Within PBEsol+U, tetragonal AgCd2AlO4 in I-42m is found to have a density of states within about 0.4 eV of the Fermi level of 0.228 states/eV per atom.

Within AM05, hexagonal TaNb2AlB8 in P6/mmm is found to have a density of states within about 0.4 eV of the Fermi level of 0.237 states/eV per atom.

Within DFT (PBEsol), orthorhombic Zr3VCo2 in Fmm2 is found to have a density of states within about 0.4 eV of the Fermi level of 1.302 states/eV per atom and a highest zone-centre vibration of the computed cell of 233.2 cm⁻¹.

Within HSE03, Sn4ZrS9Te in P3m1 is found to have a density of states within about 0.4 eV of the Fermi level of 0.128 states/eV per atom.

Within r²SCAN+rVV10, orthorhombic Co4RuWSi4 in Cmmm is found to have a density of states within about 0.4 eV of the Fermi level of 0.798 states/eV per atom.

orthorhombic CaZn2Al2 in Fmmm was studied in r2SCAN meta-GGA, where its density of states within about 0.4 eV of the Fermi level equals 0.333 states/eV per atom.

trigonal In5GaAs3Bi3 in P3m1 was studied in DFT (PBEsol), where its density of states within about 0.4 eV of the Fermi level equals 0.138 states/eV per atom, its shear modulus (Hill average) equals 17.00 GPa, its Young's modulus (Hill average) equals 45.15 GPa, its elastic constant C11 equals 67.39 GPa, its elastic constant C12 equals 32.67 GPa and its elastic constant C13 equals 28.74 GPa.

Within r2SCAN meta-GGA, tetragonal Pt2CuAl in P4/mmm is found to have a density of states within about 0.4 eV of the Fermi level of 0.203 states/eV per atom.

Within DFT-LDA, orthorhombic Hf2NbRh6Zn3 in Immm is found to have a density of states within about 0.4 eV of the Fermi level of 0.471 states/eV per atom.

Within HSEsol, PdPt7In4 in P-1 is found to have a density of states within about 0.4 eV of the Fermi level of 0.267 states/eV per atom and an energy of mixing from Pd2In and Pt2In in the C2/m structure of -9.952 meV/atom.

monoclinic Ga2Al3O8 in C2/m ((010)-plane biaxial strain: +1%) was studied in HSE06 hybrid DFT, where its density of states within about 0.4 eV of the Fermi level equals 0.296 states/eV per atom, its energy relative to the unstrained cell equals 2.264 meV/atom and its mean in-plane stress, positive in tension equals 3.593 GPa.

ScAu4Sn in F-43m was studied in DFT (PBEsol), where its density of states within about 0.4 eV of the Fermi level equals 0.563 states/eV per atom, its shear modulus (Hill average) equals 16.56 GPa, its Young's modulus (Hill average) equals 47.62 GPa, its elastic constant C11 equals 134.8 GPa, its elastic constant C12 equals 123.3 GPa and its elastic constant C44 equals 32.48 GPa.

BaInN in P4/nmm was studied in SG4, where its density of states within about 0.4 eV of the Fermi level equals 0.241 states/eV per atom.

Within rVV10, Y3AlHf2N4 in Cm is found to have a density of states within about 0.4 eV of the Fermi level of 0.451 states/eV per atom, a shear modulus (Hill average) of 52.78 GPa, a Young's modulus (Hill average) of 137.8 GPa, a highest zone-centre vibration of the computed cell of 549.0 cm⁻¹, an energy of mixing from Al2HfN2 and Y2HfN2 in the R-3m structure of 16.64 meV/atom and a Poisson's ratio (Hill average) of 0.305.

Within DFT (PBEsol), Cd5Sn3Se8 in R-3m (+1.5% biaxial strain in the (0001) plane) is found to have a density of states within about 0.4 eV of the Fermi level of 0.151 states/eV per atom, an energy relative to the unstrained cell of 2.867 meV/atom and a mean in-plane stress, positive in tension of 1.299 GPa.

Within N12, triclinic Ta10NiIr in P-1 is found to have a density of states within about 0.4 eV of the Fermi level of 0.770 states/eV per atom.

Within vdW-DF2, monoclinic Ba2PbGe in C2 is found to have a density of states within about 0.4 eV of the Fermi level of 0.483 states/eV per atom.

tetragonal TaNb2Mo2Rh in I4mm was studied in r2SCAN meta-GGA, where its density of states within about 0.4 eV of the Fermi level equals 0.648 states/eV per atom.

Within optB86b-vdW, orthorhombic Ru2PdPtO8 in Immm is found to have a density of states within about 0.4 eV of the Fermi level of 0.612 states/eV per atom.

ZrScAu2 in P4mm was studied in HSE06 hybrid DFT, where its density of states within about 0.4 eV of the Fermi level equals 0.726 states/eV per atom.

tetragonal BaSr3Ni4Si4 in I4mm ((100)-plane biaxial strain: +1.5%) was studied in r2SCAN meta-GGA, where its density of states within about 0.4 eV of the Fermi level equals 0.658 states/eV per atom, its energy relative to the unstrained cell equals 2.141 meV/atom and its mean in-plane stress, positive in tension equals 0.893 GPa.

tetragonal Y6Pd2LiAg3 in I4mm was studied in r2SCAN meta-GGA, where its density of states within about 0.4 eV of the Fermi level equals 0.687 states/eV per atom, its highest zone-centre vibration of the computed cell equals 330.1 cm⁻¹ and its energy of mixing from Y3PdAg2 and Y3PdLi2 in the P4/mmm structure equals -12.81 meV/atom.

Within r2SCAN meta-GGA, trigonal FeIr3Al2 in P-3m1 is found to have a density of states within about 0.4 eV of the Fermi level of 0.408 states/eV per atom, a spin polarisation near the Fermi level of -43.96 %, a highest zone-centre vibration of the computed cell of 403.9 cm⁻¹ and a largest spin moment on one atom of 3.389 μB.

HgSe in C2/m was studied in optB88-vdW, where its density of states within about 0.4 eV of the Fermi level equals 0.286 states/eV per atom and its highest zone-centre vibration of the computed cell equals 172.2 cm⁻¹.

Within DFT (PBEsol), trigonal Ti4V2CN5 in P3m1 is found to have a density of states within about 0.4 eV of the Fermi level of 0.431 states/eV per atom, a shear modulus (Hill average) of 166.8 GPa, a Young's modulus (Hill average) of 422.6 GPa, an elastic constant C11 of 567.0 GPa, an elastic constant C12 of 178.3 GPa and an elastic constant C13 of 139.3 GPa.

CdCu2O3 in Pmmn was studied in SCAN, where its density of states within about 0.4 eV of the Fermi level equals 0.282 states/eV per atom.

Within r2SCAN meta-GGA, monoclinic LuScIn4S8 in C2/m ((010)-plane biaxial strain: -3%) is found to have a density of states within about 0.4 eV of the Fermi level of 0.379 states/eV per atom, an energy relative to the unstrained cell of 9.601 meV/atom and a mean in-plane stress, positive in tension of -1.899 GPa.

Within DFT (PBEsol), tetragonal Hf5TiFe4Ni2 in I4/mmm is found to have a density of states within about 0.4 eV of the Fermi level of 0.757 states/eV per atom, a shear modulus (Hill average) of 63.36 GPa, a Young's modulus (Hill average) of 170.2 GPa, a highest zone-centre vibration of the computed cell of 258.6 cm⁻¹, an energy of mixing from Hf3Fe2Ni and Ti3Fe2Ni in the P4/mmm structure of 9.580 meV/atom and a Poisson's ratio (Hill average) of 0.343.

WRu3O8 in Immm was studied in r2SCAN meta-GGA, where its density of states within about 0.4 eV of the Fermi level equals 0.442 states/eV per atom.

Within r2SCAN meta-GGA, hexagonal TaMo2AlB8 in P6/mmm is found to have a density of states within about 0.4 eV of the Fermi level of 0.295 states/eV per atom.

tetragonal ordered Ti0.5Zr1.5Cu in P4mm was studied in r2SCAN meta-GGA, where its density of states within about 0.4 eV of the Fermi level equals 0.715 states/eV per atom and its highest zone-centre vibration of the computed cell equals 257.4 cm⁻¹.

Within DFT-LDA, antiperovskite Sc3SnC is found to have a density of states within about 0.4 eV of the Fermi level of 0.444 states/eV per atom.